amorphous (ZnO)0.87(Al2O3)0.13 by r2SCAN (remark: a learned potential made the glass) -> DC dielectric constant 11.7
amorphous Al0.67Sc0.33O0.704N0.531 by r2SCAN (remark: a learned potential made the glass) -> DC dielectric constant 13.8
amorphous (In2O3)0.266(SiO2)0.367(ZnO)0.367 by r2SCAN (remark: a learned potential made the glass) -> DC dielectric constant 11.2
amorphous (Al2O3)0.538(Y2O3)0.171(HfO2)0.291 by r2SCAN (remark: a learned potential made the glass) -> DC dielectric constant 12.2
amorphous (HfO2)0.526(Al2O3)0.17(ZrO2)0.304 by r2SCAN (remark: a learned potential made the glass) -> DC dielectric constant 18.5
amorphous Hf70Al24Zr6 oxide by r2SCAN (remark: a learned potential made the glass) -> DC dielectric constant 17.7
amorphous (La2O3)0.429(SiO2)0.471(TiO2)0.1 by r2SCAN (remark: a learned potential made the glass) -> DC dielectric constant 18.2
amorphous Si89C6N5 (at.%, density 2.272 g/cm³) by r2SCAN (remark: a learned potential made the glass) -> DC dielectric constant 15.4
amorphous Si62Sr38 oxynitride with 6% N by r2SCAN (remark: a learned potential made the glass) -> DC dielectric constant 7.68
amorphous (SiO2)0.5(TiO2)0.25(ZnO)0.25 by r2SCAN (remark: a learned potential made the glass) -> DC dielectric constant 8.34
amorphous (Al2O3)0.702(MgO)0.246(Ta2O5)0.053 by r2SCAN (remark: a learned potential made the glass) -> DC dielectric constant 9.81
amorphous Ge30In12S58 by r2SCAN (remark: a learned potential made the glass) -> DC dielectric constant 13.9
amorphous In84Zn16 oxide by r2SCAN (remark: a learned potential made the glass) -> DC dielectric constant 15.1
a-Ti0.38Al0.3Si0.17Nb0.15Ox by r2SCAN (remark: a learned potential made the glass) -> DC dielectric constant 15.5
amorphous Si0.59Sr0.24La0.17O0.945N0.487 by r2SCAN (remark: a learned potential made the glass) -> DC dielectric constant 11.7
amorphous In13Ge31Te33Se23 (at.%) by r2SCAN (remark: a learned potential made the glass) -> DC dielectric constant 23.4
amorphous (Al2O3)0.351(ZrO2)0.649 by r2SCAN (remark: a learned potential made the glass) -> DC dielectric constant 16.5
amorphous Hf0.65Zr0.26La0.09O0.917N0.692 by r2SCAN (remark: a learned potential made the glass) -> DC dielectric constant 28.6
amorphous Sb46Se54 (at.%) by r2SCAN (remark: a learned potential made the glass) -> DC dielectric constant 28.4
amorphous In58Ga28W14 oxide by r2SCAN (remark: a learned potential made the glass) -> DC dielectric constant 16.8
a-La0.55Ba0.45Ox by r2SCAN (remark: a learned potential made the glass) -> DC dielectric constant 21.0
amorphous Ge29As22Se27S22 (at.%) by r2SCAN (remark: a learned potential made the glass) -> DC dielectric constant 11.7
amorphous (SnO2)0.497(ZnO)0.347(Al2O3)0.081(Ga2O3)0.075 by r2SCAN (remark: a learned potential made the glass) -> DC dielectric constant 13.8
amorphous Si62B38 oxynitride with 30% N by r2SCAN (remark: a learned potential made the glass) -> DC dielectric constant 4.59
amorphous Al0.61Si0.39O1.318N0.251 by r2SCAN (remark: a learned potential made the glass) -> DC dielectric constant 7.79
amorphous H50Si50 at 2.073 g/cm³ by r2SCAN (remark: a learned potential made the glass) -> DC dielectric constant 11.6
amorphous (HfO2)0.67(MgO)0.33 by r2SCAN (remark: a learned potential made the glass) -> DC dielectric constant 16.3
amorphous Ti59W27Nb14 oxide by r2SCAN (remark: a learned potential made the glass) -> DC dielectric constant 20.6
amorphous Si0.62B0.27Ba0.11O1.298N0.305 by r2SCAN (remark: a learned potential made the glass) -> DC dielectric constant 5.97
amorphous (Ta2O5)0.626(GeO2)0.374 by r2SCAN (remark: a learned potential made the glass) -> DC dielectric constant 15.1
a-AlTiHfOx (Al:Ti:Hf = 76:16:8) by r2SCAN (remark: a learned potential made the glass) -> DC dielectric constant 11.9
amorphous B41H23N21Si15 at 1.974 g/cm³ by r2SCAN (remark: a learned potential made the glass) -> DC dielectric constant 7.66